{"formula": "amorphous InGaZnO₄ quenched at 270 K/ps", "case": "O atom (neighbours Ga at 1.90 Å (which has 5 O), Ga at 2.00 Å (5 O), In at 2.16 Å (4 O); 3.54 Å from the defect) at an O vacancy holding one H (charge 0; as H on metal; the missing O was bonded to 2 In and 1 Ga; nearest metals In at 2.0 Å, Zn at 2.2 Å, Zn at 2.6 Å, Zn at 2.7 Å and Ga at 2.9 Å)", "xc": "HSE06 on r²SCAN geometries", "remark": "a learned potential made the glass; it may ionize in a larger cell", "Ns↑ − Ns↓ in the atom's PAW sphere [electrons]": 0.008, "p-orbital spin population in the atom's PAW sphere [electrons]": 0.054}
{"formula": "amorphous In-Zn oxide (In:Zn = 1:1)", "case": "O atom (neighbours Zn at 1.92 Å (which has 4 O), Zn at 1.97 Å (4 O), In at 2.09 Å (5 O), Zn at 2.19 Å (5 O); 2.55 Å from the defect) at interstitial H (charge 0; as H on metal; nearest metals Zn at 1.7 Å, Zn at 1.8 Å, In at 2.4 Å, Zn at 3.2 Å and In at 3.3 Å)", "xc": "r2SCAN", "remark": "a learned potential made the glass; the structure isn't a minimum in HSE06; this form is never the stable one in HSE06", "Ns↑ − Ns↓ in the atom's PAW sphere [electrons]": 0.003, "p-orbital spin population in the atom's PAW sphere [electrons]": 0.133}
{"formula": "a-In-Zn-O (cation ratio In:Zn = 1:2)", "case": "O atom (neighbours Zn at 1.92 Å (which has 5 O), In at 2.09 Å (6 O), In at 2.14 Å (5 O), Zn at 2.14 Å (5 O); 2.5 Å from the defect) at interstitial H (charge 0; as H on metal; nearest metals Zn at 1.7 Å, In at 2.2 Å, Zn at 2.3 Å, Zn at 2.7 Å and In at 3.2 Å)", "xc": "LAK on r²SCAN geometries", "remark": "a learned potential made the glass; the structure isn't a minimum in HSE06; this form is never the stable one in HSE06", "Ns↑ − Ns↓ in the atom's PAW sphere [electrons]": 0.002, "p-orbital spin population in the atom's PAW sphere [electrons]": 0.080}
{"formula": "a-Ga-Zn-O (cation ratio Ga:Zn = 1:2)", "case": "O atom (neighbours Ga at 1.86 Å (which has 3 O), Zn at 1.98 Å (4 O), Zn at 2.08 Å (4 O), Zn at 2.17 Å (4 O); 3.55 Å from the defect) at an O vacancy holding one H (charge 0; as H on metal; the missing O was bonded to 4 Zn; nearest metals Zn at 1.7 Å, Zn at 2.0 Å, Zn at 2.3 Å, Zn at 2.7 Å and Zn at 3.2 Å)", "xc": "r2SCAN", "remark": "a learned potential made the glass; it may ionize in a larger cell; this form is never the stable one in HSE06", "Ns↑ − Ns↓ in the atom's PAW sphere [electrons]": 0.006, "p-orbital spin population in the atom's PAW sphere [electrons]": 0.059}